Calculated properties

formula  space group  system  method  remark  result
monoclinic InGaZnO$_{4}$  P2/m  $\mathrm{Ta_{Ga}}$, Ga and Zn ordered in rows, charge +2, atom: Ga with 4 O at 1.85 to 1.91 Å, 3.3 Å from the defect  r2SCAN ΔSCF  such values missed their lab check, which had only other elements  core-level Ga 2p binding-energy shift (relative to the perfect crystal) 0.95 eV; initial-state part of the Ga 2p shift (relative to the perfect crystal) 0.96 eV; final-state (screening) part of the Ga 2p shift (relative to the perfect crystal) -0.01 eV
β-Ga$_{2}$O$_{3}$  C2/m  $\mathrm{C_{O}}$–$\mathrm{F_{O}}$ complex, charge -1, on the O site with 4 Ga at 1.87 to 2.07 Å and the O site with 3 Ga at 1.84 to 1.94 Å, atom: Ga with 1 C at 1.93 Å, 4 O at 1.96 to 2.08 Å and 1 F at 2.36 Å, 1.9 Å from the defect  PBEsol ΔSCF on r2SCAN geometries  such values missed their lab check, which had only other elements  core-level Ga 2p binding-energy shift (relative to the same site in the perfect crystal) -0.88 eV; core-level Ga 2p binding-energy shift (relative to the mean over Ga's sites in the perfect crystal) -0.95 eV
a-In–Ga–Zn–O with cation ratio In:Ga:Zn = 1:2:1  -  Ga atom (with a share of the trapped electrons; neighbours O at 1.88, 2.01 and 2.04 Å; nearest metal Ga at 2.52 Å; 1.55 Å from the defect) at an O vacancy (charge 0; the missing O was bonded to 3 Ga; nearest metals Ga at 1.5 Å, Ga at 1.7 Å, Ga at 2.6 Å, Ga at 3.4 Å and Zn at 3.4 Å)  LAK ΔSCF on r2SCAN geometries  not checked against measurements; a learned potential made the glass  core-level Ga 2p binding-energy shift (relative to its element's mean in the defect-free film) 0.03 eV